A neutral missing aluminum atom (site 6 of 6) in GaAl₆PAs₆ [P1, #1] (28-atom cell, from the pure elements) was studied in r2SCAN+D3(BJ) (remark: doubtful: it includes the strain energy of another functional's geometry), where its ΔEf equals 4.9 eV. The neutral yttrium self-interstitial in hcp yttrium [P6₃/mmc, #194] (36-atom cell, from the pure elements) was studied in r2SCAN, where its ΔEf equals 2.4 eV. A neutral Al interstitial in GaAlN2 [Cm] (36-atom cell, from the pure elements) was studied in PBEsol, where its ΔEf equals 7.3 eV. A neutral missing selenium atom in rock-salt magnesium selenide (54-atom cell, Se-rich) was studied in PET-OMat-S (machine-learned potential), where its ΔEf equals 4.1 eV.